DFT results

| Crystal | Symmetry | Functional | Theoretical minimum vertical band gap [eV] | observed |
|---|---|---|---|---|
| TiO2 | No. 180 | TPSS | 3.510 | TiO2 (anatase, I41/amd): smallest direct gap = 3.5 eV |